Simulation summary

[WC] BaCa (space group No. 65): lowest optical phonon at the zone centre (negative if imaginary) = 63.35 cm⁻¹
[HSE06] La3In2Ga (space group P-3m1), -1.5% uniaxial strain along [11-20]: lowest optical phonon at the zone centre (negative if imaginary) = 61.77 cm⁻¹
[GGA-PBEsol] TaAgCo4 (space group F-43m), on the lattice of TaRhCo4: lowest optical phonon at the zone centre (negative if imaginary) = 139.3 cm⁻¹
[MACE-MPA-0 (machine-learned potential)] RuCu₈ (space group No. 139): lowest optical phonon at the zone centre (negative if imaginary) = 122.5 cm⁻¹
[MACE-MPA-0 (machine-learned potential)] Ba₃Sc₄O₉ (space group No. 148): lowest optical phonon at the zone centre (negative if imaginary) = 51.99 cm⁻¹
[GGA-PBEsol] ZrRuAuZn (space group Pmmm): lowest optical phonon at the zone centre (negative if imaginary) = 106.8 cm⁻¹, electron-phonon coupling constant λ = 0.377, electrons' mean free path at 300 K = 6.918 nm
[GGA-PBEsol] LuScO₂S (space group No. 99), with the lattice vectors of LaScO₂S: lowest optical phonon at the zone centre (negative if imaginary) = 58.86 cm⁻¹, mean electronic relative permittivity = 5.112, long-wavelength refractive index (mean over directions) = 2.261, birefringence (extraordinary less ordinary index) = -0.020
[r²SCAN] RbAg₃Te₂ (space group No. 164), +1.6% (0001) biaxial strain: lowest optical phonon at the zone centre (negative if imaginary) = 38.10 cm⁻¹, mean electronic relative permittivity = 5.054, long-wavelength refractive index (mean over directions) = 2.248, birefringence (extraordinary less ordinary index) = -0.136
[HSE06] rock salt indium mononitride, uniaxial [110] strain of -1.5%: lowest optical phonon at the zone centre (negative if imaginary) = 249.3 cm⁻¹
[r²SCAN] Ba₂SrAs₂ (space group No. 164), +1.5% (0001) biaxial strain: lowest optical phonon at the zone centre (negative if imaginary) = 70.94 cm⁻¹
[HSE06] WAu₅ (space group No. 65): lowest optical phonon at the zone centre (negative if imaginary) = 56.06 cm⁻¹
[GGA-PBEsol] HfPt₂Ga (space group No. 194), -0.75% (11-20) biaxial strain: lowest optical phonon at the zone centre (negative if imaginary) = 62.44 cm⁻¹
[HSE12+SOC] BaCdSe₂ (space group No. 194): lowest optical phonon at the zone centre (negative if imaginary) = 37.42 cm⁻¹
[HSE06] MgAuAl₄ (space group No. 12): lowest optical phonon at the zone centre (negative if imaginary) = 55.56 cm⁻¹
[PET-MAD-S 1.6 (machine-learned potential)] KIrS₂ (space group No. 164): lowest optical phonon at the zone centre (negative if imaginary) = 92.66 cm⁻¹
[SevenNet-0 (machine-learned potential)] CaAg₂GeS₄ (space group No. 23), under uniaxial strain of +1.5% in the [100] direction, other dimensions fixed: lowest optical phonon at the zone centre (negative if imaginary) = 47.65 cm⁻¹
[r²SCAN] LiLa2NbO6 (space group P21/c): lowest optical phonon at the zone centre (negative if imaginary) = 69.44 cm⁻¹
[MACE-MPA-0 (machine-learned potential)] ScGa₃Al₂ (space group No. 164) (remark: doubtful: it relaxed to a cell whose proportions differ from the given one's by over 8%): lowest optical phonon at the zone centre (negative if imaginary) = 72.65 cm⁻¹
[PET-OMat-S (machine-learned potential)] TaAlCo₄ (space group No. 216), with the lattice vectors of TaNiCo₄: lowest optical phonon at the zone centre (negative if imaginary) = 26.80 cm⁻¹
[GGA-PBEsol] aluminium oxide (space group No. 194): lowest optical phonon at the zone centre (negative if imaginary) = 154.0 cm⁻¹
[r²SCAN] Hf₅Pt₃ (space group No. 115), uniaxial [001] strain of +2%: lowest optical phonon at the zone centre (negative if imaginary) = 59.06 cm⁻¹
[GGA-PBEsol] Ag2NaAsSe4 (space group I-4), on the lattice of Ag2CuAsSe4: lowest optical phonon at the zone centre (negative if imaginary) = -52.02 cm⁻¹
[r²SCAN] dialuminum tritelluride (space group No. 9), P = 0.5 GPa: lowest optical phonon at the zone centre (negative if imaginary) = 45.98 cm⁻¹, mean electronic relative permittivity = 7.206, long-wavelength refractive index (mean over directions) = 2.684
[HISS] TaMoW2 (space group Fm-3m): lowest optical phonon at the zone centre (negative if imaginary) = 179.7 cm⁻¹
[LDA] Al₃PBi₂ (space group No. 156): lowest optical phonon at the zone centre (negative if imaginary) = 25.38 cm⁻¹
[PET-MAD-S 1.6 (machine-learned potential)] Ra2HgSeO6 (space group Fm-3m): lowest optical phonon at the zone centre (negative if imaginary) = 82.00 cm⁻¹
[r2SCAN+D3(BJ)] Al₂SSe₂ (space group No. 109): lowest optical phonon at the zone centre (negative if imaginary) = 65.80 cm⁻¹, mean lattice thermal conductivity at 300 K = 4.619 W/(m K), lattice thermal conductivity across the c axis at 300 K = 4.806 W/(m K), lattice thermal conductivity along the c axis at 300 K = 4.246 W/(m K), mean lattice thermal conductivity at 300 K with a single isotope of each element = 4.681 W/(m K)
[r²SCAN] ZnGa₂SeSTe₂ (space group No. 1), -1% (100) biaxial strain: lowest optical phonon at the zone centre (negative if imaginary) = 70.85 cm⁻¹, mean electronic relative permittivity = 7.668, long-wavelength refractive index (mean over directions) = 2.769
[GGA-PBEsol] SrLuAgSe3 (space group Cmcm), on the lattice of SrLaAgSe3: lowest optical phonon at the zone centre (negative if imaginary) = 23.72 cm⁻¹, mean electronic relative permittivity = 7.501, long-wavelength refractive index (mean over directions) = 2.739
[HSE06] Zn₄OTe₃ (space group No. 215), +3% (001) biaxial strain: lowest optical phonon at the zone centre (negative if imaginary) = 56.23 cm⁻¹
[r2SCAN+D3(BJ)] Sn₄SiS₄Se₆ (space group No. 156): lowest optical phonon at the zone centre (negative if imaginary) = 13.26 cm⁻¹
[GGA-PBEsol] Li₃Lu₂ScPt₃Sn₃ (space group No. 44): lowest optical phonon at the zone centre (negative if imaginary) = 65.33 cm⁻¹